Simulation summary

Compound  Case  Functional  Remark  Change in the barrier to electrons at the gate electrode (positive when the effective work function goes up) [eV]
interstitial fluorine in a monoclinic HfO2(010) stack between TiN(001) electrodes  2.0 Å from the outermost atomic plane of the electrode at interface 1, 9.4×10¹³ cm⁻²  HSE  one site in one model; the defect moves or rebonds away from this site; includes another atom's leaving its site; includes a wider rearrangement of the stack; only its sign was checked against measurements  0.38